Computed values

formula  space group  theory  RPA exfoliation energy [meV/Å^2]
monoclinic lithium fluorosulfonate  C2/m, monoclinic  the RPA on parting layers (on PBE's orbitals, with r²SCAN+rVV10's spacing and relaxation)  7.6
alpha-sodium hydroxide  -  the RPA on parting layers (on PBEsol's orbitals, with r²SCAN+rVV10's spacing and relaxation)  6.6